compound & case & theory & remark & result \\
\hline
clean Mo(110) surface & reaction MoO2Cl2 → MoO2Cl* + Cl* at a full inhibitor layer of CF3COOH (bound by CF3COOH → C2OF3* + O* + ½ H2; 3.9 per nm²), cell footprint 1.54 nm² & rev-vdW-DF2//r2SCAN+rVV10 & not checked against measurements & reaction energy to the adsorbed products, relative to the separated reactants -0.41 eV \\
amorphous SiO2 (4.1 OH/nm²) after the reaction O-H* + Ru(PhEt)(Et-chd) → O-Ru(PhEt)(Et-chd·H)* & reaction Ru(PhEt)(Et-chd·H)* + H2 → RuH(PhEt)(Et-chd·H)* + H* (with that H on an atom that held the fragment), cell footprint 1.45 nm² & ωB97M-V//r2SCAN+rVV10 & not checked against measurements; a product has no bond to the surface, and might desorb; one patch of a glass that a learned potential made; other bonds change too; the precursor's own reaction is doubtful; the slab has a lower form & reaction energy to the adsorbed products, relative to the separated reactants -0.36 eV \\
the reaction CHOH* → CH* + OH* on W(110) & - & RPBE//rev-vdW-DF2 & not checked against measurements & reaction energy E_rxn, non-interacting separate adsorbates -2.12 eV \\
clean Ru(0001) surface & reaction HfCp(NMe2)3 → C11H22HfN3* + H* (by C-H scission; HfCp(NMe2)3 = (cyclopentadienyl)tris(dimethylamido)hafnium) at a full inhibitor layer of ethanethiol (bound by EtSH → C2H5S* + ½ H2; 6.3 per nm²), less one molecule per cell,, cell footprint 1.57 nm² & rev-vdW-DF2//r2SCAN+rVV10 & not checked against measurements; other bonds change too; the inhibitors move aside, over an unknown barrier & reaction energy to the adsorbed products, relative to the separated reactants 0.85 eV \\